First-principles data

We ran r2SCAN+rVV10 on the band of the Si-O stretch of OH bonded to Si (mixed with the motion of the slab's own bonds; the lower in wavenumber of 2 such; 2 modes per cell) at the reacting site after the step O-SiMe3* + SiCl4 → O-SiCl3* + SiMe3Cl (earlier: SiMe3(NMe2) binds at O-H and loses NMe2 as HNMe2) on (101) surface of α-cristobalite SiO2 with 4.9 Q³ silanols/nm² (supercell cross-section 1.6 nm²) (remark: the product may have lower forms) and found that its average length of the stretching bonds is 1.629 Å, its k∥ (Cartesian, interatomic, along the bond) is 26.5 eV/Å² and its fraction of the band's vibrational character from the assigned motion is 73 %.

We ran r2SCAN+rVV10 on one He atom in glassy GeO2 (at one cell's bottleneck, in a ring of 7 Ge and 7 O atoms, centred 1.95 Å from the nearest atom of the undisturbed glass, closest contact He to O 2.32 Å, at the transition state) (remark: a learned potential made the glass) and found that its helium partial charge from Bader analysis is -0.02 e, its maximum host-atom displacement is 0.42 Å and its glass-network distortion energy ΔE_dist is 0.12 eV.

When In on Mo's site in amorphous MoN (mean over sites) is calculated with PBEsol on r2SCAN geometries (remark: not checked against measurements; a learned potential made the glass; only 2 sites gave a value; sites were chosen for an easy hop of the host's atom), the binding energy to a neighboring Mo vacancy (positive = attractive) is 1.11 eV.

We ran HSE06 on r2SCAN+rVV10 geometries on TiO2 in the rutile structure with 4 Sb in place of Ti and 1 vacant Ti site for every 12 formula units (energetically preferred among the configurations studied, mechanically free, space group No. 25 (Pmm2)) (remark: not checked against measurements; the rutile cell can't hold a distortion that may lower it) and found that its calculated bandgap energy is 3.5 eV.

We ran ωB97M-V/SMD//B3LYP-D4 on the aqueous oxidation of the Si-Si bond of SiH(SiH3)2-SiH3 (a cluster model of silicon) by HO2⁻ (no further explicit waters, etchant at 1 mol/L, an alternative to the lowest path found, multistep oxidation) (remark: this method missed its lab check; rough, as a constrained structure stands in for a saddle; with so few waters the barrier may be far off) and found that its largest free energy barrier at 25 °C measured from the reactants or any preceding minimum is 30.4 kJ/mol.

When an O atom (bonded to 1 In and 2 Ga at 1.86 to 2.08 Å) in amorphous ternary oxide containing indium and gallium in a mole ratio of 1 to 2 (quenched structure 4, no defects) is calculated with r2SCAN with semicore states (remark: such values missed their lab check; a learned potential made the glass), the NQCC C_Q for ¹⁷O is 4.16 MHz.

When Tc substituting for Ti (TcTi) in tetragonal SrTiO3 (space group I4/mcm) (net magnetization 3 μB (q = 0), 2 μB (q = -1)) is calculated with DD-r2SCAN (remark: depends on the cell's size; may include a distortion of the host itself; from an extrapolated curve; such values missed their lab check), the Franck–Condon shift dFC in charge state -1, from the geometry of charge state 0 is 0.51 eV and the Huang–Rhys factor S for relaxation in charge state -1 from the geometry of charge state 0 is 12.

When an O atom (bonded to 2 Ga and 2 Zn; 3.99 Å from the defect) at interstitial H (charge +1; as a hydroxyl; nearest metals Zn at 2.4 Å, Zn at 2.5 Å, Ga at 2.6 Å, Zn at 2.7 Å and Ga at 3.4 Å) in amorphous ternary oxide containing gallium and zinc in a mole ratio of 1 to 2 is calculated with DFT (r2SCAN) (remark: such values missed their lab check; a learned potential made the glass; includes a lasting rearrangement of the glass), the NQCC C_Q for ¹⁷O is -2.74 MHz and the quadrupole asymmetry parameter η is 0.83.

When the band of the umbrella of CH3 bonded to three Ru (3 modes per cell) at the reacting site after the step AlMe2* → AlMe* + Me* (earlier: AlMe3 monomer dissociates at its bond to Me) on bare Ru(0001) (1.0 nm² cell) is calculated with DFT (PBEsol) (remark: not checked against measurements; one Me had left the Al atom beforehand, which the equation doesn't show; the product may have lower forms), the absolute IR intensity A per cell (E-field perpendicular to the surface) is 45 km/mol.

When an O atom (bonded to H and C; donating an H bond to O) of intact adsorbed acetylacetone (enol) on clean In0.5Ga0.5As(110) (adsorbate coverage of 0.69 per nm²) is calculated with HSE06 ΔSCF on r2SCAN+rVV10 geometries (remark: its lab check passed, but had no case like this; the alloy is an ordered stand-in; less sure, as electrons probably drifted into a level that the hole pulls down), the EB(O 1s) (adsorbate-free surface E_vac = 0, calibrated to one experimental line) is 538.56 eV.

We ran DFT (r2SCAN) on a Ga atom (bonded to 4 O; 3.00 Å from the defect) at interstitial H (charge -1; as a hydroxyl; nearest metals Ga at 2.6 Å, Ga at 2.6 Å, Ga at 2.7 Å, Ga at 2.8 Å and Ga at 3.0 Å) in amorphous ternary oxide containing indium and gallium in a mole ratio of 1 to 5 (remark: not checked against measurements; a learned potential made the glass; metals trap two of the electrons, and in HSE06 such forms are almost never as stable as charge +1; includes a lasting rearrangement of the glass; without the cell's charged background, about 0.2 eV higher per unit of positive charge; with the core hole its sign may differ) and found that its initial-state Ga 1s core-level shift (CLS) from the mean Ga binding energy in the defect-free film is 0.15 eV and its change in the atom's initial-state Ga 1s binding energy on introducing the defect is -0.15 eV.

When interstitial Cl beneath the Si-terminated C49-TiSi2(021) surface (axes a < c < b, 1.2 Cl atoms/nm², most stable site up to 2.37 Å deep) is calculated with rev-vdW-DF2 (remark: this method missed its lab check on pure metals; the real surface would probably be partly covered by its own adatoms; metastable, as a structure with a displaced host atom lies over 1 eV lower), the absorption energy E_abs of Cl referenced to HCl(g) − 1/2 H2(g) (negative when exothermic) is 5.09 eV and the energy referenced to chlorine adsorbed on the surface is 6.52 eV.

When Mn migration by the interstitial mechanism in Ta4N5 (space group I4/m) is calculated with DFT (r2SCAN), the QTAIM (Bader) net atomic charge of Mn at the saddle point is 1.00 e, the Mn magnetic moment at the saddle point is 3.14 μB, the relaxation volume at the saddle point is 13.9 Å^3, the d_min(Mn-N) at the TS is 1.98 Å and the d_min(Mn-Ta) at the TS is 2.54 Å.

We ran DFT (r2SCAN) on vacancy-mediated migration of Sn in HfN (space group Fm-3m) (replacing nitrogen, with a nitrogen-site vacancy as its partner) and found that its Bader charge of Sn in the lowest-energy configuration is -1.46 e, its local magnetic moment on Sn in the most stable configuration is 0 μB, its relaxation volume in the lowest-energy state is 22.0 Å^3, its shortest Sn-Hf distance in the lowest-energy state is 2.52 Å and its shortest Sn-N distance in the lowest-energy state is 3.19 Å.

When a-Al2O3/a-SiO2 interface with a nearby oxygen vacancy (5.2 Å into the amorphous Al2O3 from interface 1, total charge 0, reaction: among the atoms of the O vacancy + H2, a step that breaks Al-O, Al-H, Al-H, Al-O, Al-H and Al-O and forms Al-O, Al-O, Al-O and Al-H) is calculated with DFT (r2SCAN) (remark: one path at one site in one model; not checked against measurements), the initial-state energy on the reaction path, measured from the bare neutral site and isolated H2 is -1.42 eV.

We ran rev-vdW-DF2 on an antiparallel bilayer of CdCl2 on GaSe in AbbA AcB stacking (sites lettered from the bottom, anions in capitals, strained to a common lattice) (remark: not checked against measurements) and found that its electrostatic potential jump from the vacuum below to the vacuum above is 6.5 mV.

When CF2 adsorbed on a clean amorphous HfO2 surface (undissociated, 0.84 molecules/nm²) is calculated with r2SCAN+rVV10 (remark: one small patch, and a learned potential made the glass; at best metastable, as a reacted form is lower in r2SCAN+rVV10), the distortion energy of the surface on adsorption is 0.74 eV, the energy cost of distorting the adsorbate from its free geometry to its adsorbed geometry is 0.21 eV, the interaction energy between the distorted adsorbate and distorted surface is -3.22 eV, the E_ads,nl (nonlocal dispersion part of the adsorption energy) is -0.21 eV, the ΔZPVE upon adsorption is 0.10 eV and the harmonic wavenumber of the highest-frequency adsorbate mode is 1097 cm-1.

When a Si atom (in H2ISi; bonded to 2 H and I, and to F of the surface) of reacted SiH2I2 (split into FH2ISi (with F from the slab, with no bond to the surface) and I (on Si)) on F/Si(100)-(2×1) (1 ML, one F per dimer atom) (adsorbate coverage of 0.85 per nm²) is calculated with HSE06 ΔSCF on r2SCAN+rVV10 geometries (remark: its lab check passed, but had no case like this; other products may be lower), the EB(Si 2p3/2) (adsorbate-free surface E_vac = 0, calibrated to one experimental line) is 108.01 eV and the Si 2p3/2 relative binding energy (substrate line set to zero) is 2.29 eV.

When an O atom (bonded to 3 In at 2.09 to 2.12 Å) in amorphous ternary oxide containing indium and zinc in a mole ratio of 2 to 1 (quenched structure 7, no defects) is calculated with LAK on r2SCAN geometries (remark: such values missed their lab check; a learned potential made the glass), the NQCC C_Q for ¹⁷O is 5.32 MHz.

When the reaction TiCl2* → TiCl* + Cl* (further dissociation; following TiCl4 → TiCl3* + Cl* and then TiCl3* → TiCl2* + Cl*; the grafted Ti is bonded to four W of the surface) on bare W(110) surface (periodic surface cell, 1.13 nm²) is calculated with r2SCAN+rVV10, the E_ZPE(TS) − E_ZPE(initial state) is -0.01 eV and the ZPE contribution to the reaction energy ΔE is 0.00 eV.

When cleavage fracture on (110) planes in CdS (space group F-43m) (separated between two adjacent mixed Cd–S layers, originally 2.08 Å apart) is calculated with HSE06 on r2SCAN geometries (remark: not checked against measurements), the relaxed work of separation W_sep in the 1×1 surface cell (both surfaces combined) is 0.814 J m⁻².

We ran DFT (r2SCAN) on Ti substituting for Si neighboring a H interstitial defect (Ti(Si)–H(i)) in 4H-SiC (polytype 4H, defect charge +1, Si position with 4-fold C coordination at 1.88-1.89 Å) and found that its Bader charge of one Si atom 3.2 Å from the defect center is 2.69 e, its average Bader charge of 2 Si atoms 3.3 Å from the defect center is 2.69 e, its average Bader charge of 2 C atoms 3.5 Å from the defect center is -2.73 e, its Bader charge of one Si atom 5.1 Å from the defect center is 2.70 e and its average Bader charge of 2 C atoms 6.0 Å from the defect center is -2.72 e.

When a surface Ti atom (bonded to 5 O, and to F of the adsorbate; 0.7 Å below the adsorbate-free surface's top heavy atom; one of 2 alike) beside intact adsorbed ClF3 on clean anatase TiO2(101) (adsorbate coverage of 0.86 per nm²) is calculated with r2SCAN ΔSCF on r2SCAN+rVV10 geometries (remark: its lab check passed, but had no case like this; its calibration, in a metal, may not carry over; at best metastable, as a reacted form is lower; less sure for a transition metal in a compound), the EB(Ti 2p3/2) (adsorbate-free surface E_vac = 0, calibrated to one experimental line) is 463.40 eV.

When a Zn atom (neighbours O at 1.83, 1.86 and 1.91 Å; nearest metal Ga at 2.94 Å; 2.4 Å from the defect) at an O vacancy (charge +2; the missing O was bonded to 4 Zn; nearest metals Zn at 2.3 Å, Zn at 2.4 Å, Zn at 2.4 Å, Zn at 3.3 Å and Zn at 3.4 Å) in amorphous InGaZnO4 is calculated with LAK on r2SCAN geometries (remark: such values missed their lab check; a learned potential made the glass), the ⁶⁷Zn NQCC (C_Q) is 57.2 MHz and the quadrupole asymmetry parameter η is 0.32.

When Br on Te's site in 2H-MoTe2 (space group P63/mmc) is calculated with hybrid DFT (HSE06) (remark: this method missed its lab check on levels), the 300 K emission peak width (FWHM) for capture of a VBM hole by the 0 charge state is 0.23 eV.

We ran hybrid DFT (HSE06) on C substituting for N neighboring O substituting for N (CN–ON) in AlN (charge +1, spin 1/2, about C1 symmetry, nucleus: N with 4 Al at 1.89 to 1.91 Å, 3.0 Å from the atom with the most spin) and found that its isotropic ¹⁴N hfcc is 7.39 MHz, its axial part b of the ¹⁴N hyperfine interaction (A∥ = a_iso + 2b) is 3.55 MHz, its ¹⁴N NQCC is 0.40 MHz, its η is 0.27, its ∫(ρ↑ − ρ↓) dV over the atom's Voronoi cell is 0.065 electrons and its atomic s spin population ρs (PAW sphere) is 0.003 electrons.

We ran HSE06 on r2SCAN geometries on an O atom (of a hydroxyl; neighbours Ga at 2.02 Å (which has 5 O), Zn at 2.04 Å (3 O), In at 2.29 Å (6 O); H at 0.974 Å; 0.97 Å from the defect) at interstitial H (charge -1; as a hydroxyl; nearest metals Zn at 2.3 Å, Ga at 2.3 Å, In at 2.5 Å, Ga at 2.8 Å and Ga at 3.0 Å) in amorphous indium gallium zinc oxide with an atomic ratio of In:Ga:Zn = 1:4:1 (remark: such values missed their lab check; a learned potential made the glass; metals trap two of the electrons, and in HSE06 such forms are almost never as stable as charge +1) and found that its NQCC C_Q for ¹⁷O is -5.20 MHz and its quadrupole asymmetry parameter η is 0.21.

We ran DFT (r2SCAN) on an In atom (bonded to 6 O; 3.55 Å from the defect) at an O vacancy (charge +2; the missing O was bonded to 1 Ga and 3 Zn; nearest metals Zn at 2.2 Å, Ga at 2.2 Å, Zn at 2.2 Å, Zn at 2.6 Å and Ga at 3.2 Å) in amorphous indium gallium zinc oxide with an atomic ratio of In:Ga:Zn = 2:1:3 (remark: not checked against measurements; a learned potential made the glass; includes a lasting rearrangement of the glass; without the cell's charged background, about 0.2 eV higher per unit of positive charge; with the core hole its sign may differ) and found that its initial-state In 1s core-level shift (CLS) from the mean In binding energy in the defect-free film is -0.01 eV and its change in the atom's initial-state In 1s binding energy on introducing the defect is 0.27 eV.

When a neutral Si atom on Al's site in bare (001) face of AlAs with the β-type centered (4×4) reconstruction (periodic surface cell, 1.28 nm²) is calculated with RPBE//r2SCAN+rVV10 (remark: r2SCAN+rVV10 missed its lab check), the segregation energy from the ninth to the third atomic layer (negative if favourable) is -0.97 eV, the layer-9-to-layer-5 segregation energy, counting atomic layers (negative means favourable) is -0.44 eV and the segregation energy from the ninth to the seventh atomic layer (negative if favourable) is -0.24 eV.

When hydroxylated monoclinic ZrO2(001), with 7.5 bridging OH per nm², after replacing 0.9 OH per nm² by Br (1.07 nm² cell) is calculated with HSE06//r2SCAN+rVV10, the modification-induced vacuum level shift, measured against the potential deep inside the slab is 0.40 eV.

We ran RPBE on r2SCAN geometries on Si migration by the vacancy mechanism in ScAl (space group Pm-3m) (on Al's site, paired with a vacancy of Al, rich limits set by the pure elements or spontaneous vacancies, ignoring other compounds) (remark: the same calculation in r2SCAN missed its lab check; the whole cell distorts, so it may depend on the cell's size; an upper bound; diffusion in real samples may be far faster) and found that its diffusion activation energy at the equilibrium vacancy concentration under Sc-rich conditions is 2.56 eV and its diffusion activation energy at the equilibrium vacancy concentration under Al-rich conditions is 3.43 eV.

We ran LAK on r2SCAN geometries on an In atom (bonded to 4 O; to 5 O without the defect; 3.11 Å from the defect) at interstitial H (charge -1; as a hydroxyl; nearest metals Ga at 2.4 Å, Ga at 2.5 Å, In at 3.1 Å, Ga at 3.3 Å and Ga at 3.3 Å) in amorphous indium gallium zinc oxide with an atomic ratio of In:Ga:Zn = 1:2:1 (remark: such values missed their lab check, which had only other elements; a learned potential made the glass; metals trap two of the electrons, and in HSE06 such forms are almost never as stable as charge +1; includes a lasting rearrangement of the glass) and found that its ¹¹⁵In quadrupolar coupling constant C_Q is 344 MHz.